DFT results

r2SCAN with semicore states gives an O atom (bonded to 1 In and 2 Ga at 1.82 to 2.18 Å) in amorphous InGaZnO4 (defect-free, quenched sample 6) (remark: such values missed their lab check; a learned potential made the glass) a quadrupole coupling C_Q of ¹⁷O of 4.99 MHz.
r2SCAN with semicore states gives an O atom (bonded to 1 Ga and 2 Zn at 1.83 to 1.98 Å) in a-InGaZnO (In:Ga:Zn = 1:2:1) (pristine structure from quench run 3) (remark: such values missed their lab check; a learned potential made the glass) a quadrupole coupling C_Q of ¹⁷O of -3.13 MHz.
r²SCAN gives an O atom (bonded to 4 In at 2.16 to 2.34 Å) in In-Ga-O in the amorphous phase (In:Ga at. ratio 3:1) (pristine structure from quench run 4) (remark: such values missed their lab check; a learned potential made the glass; the sign means little, as η is near 1) a quadrupole coupling C_Q of ¹⁷O of 1.58 MHz and a field-gradient asymmetry η of 0.97.
HSE06 on r2SCAN geometries predicts that an O atom (bonded to 1 In and 2 Ga; 3.67 Å from the defect) at interstitial H (charge -1; as a hydroxyl; nearest metals Ga at 2.4 Å, In at 2.6 Å, Ga at 2.6 Å, In at 3.0 Å and Zn at 3.1 Å) in amorphous In-Ga-Zn oxide (In:Ga:Zn = 2:3:1) (remark: such values missed their lab check; a learned potential made the glass; metals trap two of the electrons, and in HSE06 such forms are almost never as stable as charge +1) has a quadrupole coupling C_Q of ¹⁷O of 5.70 MHz.
LAK on r2SCAN geometries predicts that an O atom (bonded to 4 Zn; 3.48 Å from the defect) at interstitial H (charge +1; as a hydroxyl; nearest metals Zn at 2.4 Å, Zn at 2.4 Å, Zn at 2.5 Å, Zn at 2.9 Å and Zn at 2.9 Å) in amorphous In-Zn oxide (In:Zn = 1:3) (remark: such values missed their lab check; a learned potential made the glass) has a quadrupole coupling C_Q of ¹⁷O of -1.07 MHz.
HSE06 on r2SCAN geometries predicts that an O atom (bonded to 3 Ga; 3.65 Å from the defect) at interstitial H (charge +1; as a hydroxyl; nearest metals Ga at 2.4 Å, Zn at 2.5 Å, Zn at 2.5 Å, Ga at 2.7 Å and Ga at 2.8 Å) in amorphous Ga-Zn oxide (Ga:Zn = 2:1) (remark: such values missed their lab check; a learned potential made the glass) has a quadrupole coupling C_Q of ¹⁷O of 4.78 MHz.
r²SCAN gives an O atom (neighbours Ga at 2.02 Å (which has 5 O), In at 2.17 Å (5 O), In at 2.19 Å (6 O), Ga at 2.27 Å (4 O); 2.37 Å from the defect) at an O vacancy (charge 0; the missing O was bonded to 3 In and 1 Ga; nearest metals Ga at 1.8 Å, In at 1.8 Å, In at 2.2 Å, In at 2.5 Å and Ga at 3.3 Å) in amorphous In-Ga oxide (In:Ga = 1:1) (remark: such values missed their lab check; a learned potential made the glass) a quadrupole coupling C_Q of ¹⁷O of 2.30 MHz and a field-gradient asymmetry η of 0.85.
HSE06 on r2SCAN geometries predicts that an O atom (bonded to 2 In and 2 Zn; 3.70 Å from the defect) at interstitial H (charge +1; as a hydroxyl; nearest metals Zn at 2.3 Å, Zn at 2.3 Å, Zn at 2.7 Å, Zn at 2.7 Å and Ga at 2.8 Å) in a-InGaZnO (In:Ga:Zn = 2:1:3) (remark: such values missed their lab check; a learned potential made the glass) has a quadrupole coupling C_Q of ¹⁷O of 1.91 MHz.
LAK on r2SCAN geometries predicts that an O atom (bonded to 4 In at 2.10 to 2.27 Å) in In2O3 in the amorphous phase (pristine structure from quench run 3) (remark: such values missed their lab check; a learned potential made the glass) has a quadrupole coupling C_Q of ¹⁷O of 2.09 MHz.
HSE06 on r2SCAN geometries gives an O atom (bonded to 1 In, 1 Ga and 1 Zn at 1.87 to 2.07 Å) in a-InGaZnO (In:Ga:Zn = 1:3:2) (pristine structure from quench run 2) (remark: such values missed their lab check; a learned potential made the glass) a quadrupole coupling C_Q of ¹⁷O of 3.02 MHz.
r2SCAN with semicore states predicts that an O atom (bonded to 2 Ga and 1 Zn at 1.85 to 2.03 Å) in amorphous Ga-Zn oxide (Ga:Zn = 1:1) (defect-free, quenched sample 1) (remark: such values missed their lab check; a learned potential made the glass) has a quadrupole coupling C_Q of ¹⁷O of 6.67 MHz.
HSE06 on r2SCAN geometries gives an O atom (bonded to 1 In and 3 Zn; 2.77 Å from the defect) at an O vacancy (charge +2; the missing O was bonded to 1 In and 3 Zn; nearest metals Zn at 2.0 Å, Zn at 2.2 Å, Zn at 2.5 Å, In at 2.6 Å and Zn at 3.4 Å) in In-Zn-O in the amorphous phase (In:Zn at. ratio 1:1) (remark: such values missed their lab check; a learned potential made the glass) a quadrupole coupling C_Q of ¹⁷O of -2.57 MHz.
r²SCAN gives an O atom (bonded to 3 Ga; 3.67 Å from the defect) at an O vacancy holding one H (charge -1; as H on metal; the missing O was bonded to 3 Ga; nearest metals Ga at 1.6 Å, Ga at 1.6 Å, Ga at 2.1 Å, Ga at 3.3 Å and Ga at 3.4 Å) in Ga2O3 in the amorphous phase (remark: such values missed their lab check; a learned potential made the glass; metals trap two of the electrons, and in HSE06 such forms are almost never as stable as charge +1) a quadrupole coupling C_Q of ¹⁷O of 5.99 MHz and a field-gradient asymmetry η of 0.80.
r2SCAN with semicore states gives an O atom (bonded to 2 In and 2 Zn at 2.02 to 2.25 Å) in a-InGaZnO (In:Ga:Zn = 5:1:6) (pristine structure from quench run 1) (remark: such values missed their lab check; a learned potential made the glass) a quadrupole coupling C_Q of ¹⁷O of -2.23 MHz.
HSE06 on r2SCAN geometries predicts that an O atom (bonded to 2 In and 2 Zn; 3.83 Å from the defect) at interstitial H (charge +1; as a hydroxyl; nearest metals Zn at 2.3 Å, In at 2.6 Å, In at 2.7 Å, In at 2.8 Å and In at 2.9 Å) in a-InGaZnO (In:Ga:Zn = 5:1:3) (remark: such values missed their lab check; a learned potential made the glass) has a quadrupole coupling C_Q of ¹⁷O of 3.06 MHz.
HSE06 on r2SCAN geometries gives an O atom (bonded to 1 Ga and 3 Zn; 2.52 Å from the defect) at an O vacancy holding one H (charge -1; as H on metal; the missing O was bonded to 1 Ga and 3 Zn; nearest metals Zn at 1.4 Å, Zn at 1.4 Å, Zn at 1.6 Å, Zn at 3.4 Å and Zn at 3.4 Å) in a-InGaZnO (In:Ga:Zn = 1:3:6) (remark: such values missed their lab check; a learned potential made the glass; metals trap two of the electrons, and in HSE06 such forms are almost never as stable as charge +1; the sign means little, as η is near 1) a quadrupole coupling C_Q of ¹⁷O of 3.42 MHz.